gaseous ZrCp2Me2, name: bis(cyclopentadienyl)dimethylzirconium
functional: ωB97X-D3(BJ)
zero point energy (ZPE): 6.570 eV

gaseous In(NMe2)⁺, doublet, cation of: (dimethylamido)indium
functional: ωB97X-D3(BJ)
zero point energy (ZPE): 2.156 eV

gaseous HfMe(OMe), name: methoxo(methyl)hafnium
functional: ωB97X-D3(BJ)
zero point energy (ZPE): 2.028 eV

gaseous SbH2(OiPr)⁻, doublet, anion of: dihydrido(isopropoxo)antimony
functional: ωB97X-D3(BJ)
zero point energy (ZPE): 2.950 eV

gaseous Rh(NH2)⁻, doublet, anion of: amidorhodium
functional: ωB97X-D3(BJ)
zero point energy (ZPE): 0.639 eV

gaseous NbF4(NCO)⁻, doublet, anion of: tetrafluoro(isocyanato)niobium
functional: ωB97X-D3(BJ)
zero point energy (ZPE): 0.562 eV
lowest harmonic vibrational wavenumber: 39 1/cm
maximum harmonic vibrational wavenumber: 2326 1/cm

gaseous SBr2, name: sulfur dibromide
functional: ωB97X-D3(BJ)
zero point energy (ZPE): 0.064 eV

gaseous SiBr2I, name: dibromoiodosilyl radical
functional: ωB97X-D3(BJ)
zero point energy (ZPE): 0.099 eV